First-principles data

elemental ruthenium (Ru) in P6$_3$/mmc, no. 194, defect pair of silicon and off-center chlorine, each replacing one ruthenium atom,, separated by 3.16 Å, their lattice sites by 2.65 Å, no host atom adjacent to both, 3 Ru around Cl, 96-site supercell by PBEsol on rescaled r²SCAN geometries (remark: the same calculation in r2SCAN missed its lab check on indium's pairs in Cu and Ag; may include binding to the vacancy beside Cl; the interaction reaches far, so further shells and periodic images may matter) -> binding energy (positive for attraction) 0.328 eV
amorphous SiO$_2$ with 4.1 OH/nm², band of the rock of CH3 bonded to N (mixed with the antisymmetric deformation of CH3 bonded to N; Si-N stretch of N bonded to two C and Si; the highest in wavenumber of 4 such; one mode per cell) at the reacting site after the step O-H* + SiMe2(NMe2)2 → O-SiMe(NMe2)2* + CH4, simulation cell of 1.5 nm² by r²SCAN+rVV10 (remark: such values missed their lab check in r2SCAN+rVV10; one small patch, and a learned potential made the glass; the product may have lower forms) -> harmonic vibrational wavenumber ν̃ 1323 cm⁻¹, vibrational wavenumber in the harmonic approximation with hydrogen exchanged for deuterium 1251 cm⁻¹
hydroxylated ($\bar{1}$11) surface of monoclinic HfO$_2$ with 2.3 terminal OH/nm² and 2.3 bridging OH/nm², band of the bend of OH bonded to Hf (one mode per cell) at the reacting site before the step O-H* + ZrCl4 → O-ZrCl3* + HCl, simulation cell of 1.3 nm² by r²SCAN+rVV10 -> relative contribution of the named vibration to the band 80 %
Si(100)-(2×1):H with H–Si–Si–H dimers, surface Si atom (bonded to 3 Si, and to Cu of the adsorbate; 0.1 Å below the adsorbate-free surface's top heavy atom) beside the adsorbed product of the step Si-H* + Cu(acac)2 → Si-Cu(acac)* + Hacac, adsorbed at an areal density of 0.85/nm² by HSE06 ΔSCF on r²SCAN+rVV10 geometries (remark: its lab check passed, but had no case like this; the product may have lower forms) -> binding energy E$_b$ of the silicon 2p3/2 level with respect to the vacuum level of the surface without adsorbates (calibrated to one measured line) 103.83 eV, Si 2p3/2 core-level shift with respect to the substrate line -0.08 eV
hydroxylated (10$\bar{1}$0) surface of wurtzite ZnO (3.0 terminal OH/nm², 3.0 bridging OH/nm², 3.0 H$_2$O/nm²), band of the Zn-O stretch of OH bonded to Zn (4 modes per cell), simulation cell of 1.3 nm² by DFT (PBEsol) (remark: not checked against measurements) -> per-cell infrared absorption intensity for light polarized normal to the surface 50 km/mol
CoAl in Pm-3m, under a constant hydrostatic pressure of 4 GPa, in tension along [100], other stresses relaxed, stress and strain counted from the hydrostatic state by DFT (r2SCAN) (remark: run without spin, though a magnetic state lies lower at the highest stress) -> d(Co–Co) (most elongated Co–Co bond, tensile strain ε = 0%) 2.802 Å, d(Co–Co) (most elongated Co–Co bond, tensile strain ε = 1%) 2.830 Å, d(Co–Co) (most elongated Co–Co bond, tensile strain ε = 2.5%) 2.872 Å, d(Co–Co) (most elongated Co–Co bond, tensile strain ε = 5%) 2.942 Å, d(Co–Co) (most elongated Co–Co bond, tensile strain ε = 7.5%) 3.012 Å, d(Co–Co) (most elongated Co–Co bond, tensile strain ε = 10%) 3.082 Å
a-GaZnO (Ga:Zn = 2:1), O atom (bonded to 3 Ga at 1.89 to 1.97 Å), non-defective cell, melt-quench realization 5 by LAK on r²SCAN geometries (remark: such values missed their lab check; a learned potential made the glass) -> oxygen-17 quadrupolar coupling C_Q 5.74 MHz
silicon carbodiimide nitride (Si$_2$CN$_4$) in Aea2, no. 41, point defect Ru$_\text{i}$ by hybrid DFT (HSE06) (remark: a lower state may be missing; the carriers may be the host's own; a charge may not be stable; this method missed its lab check) -> minimum stable charge state -4 e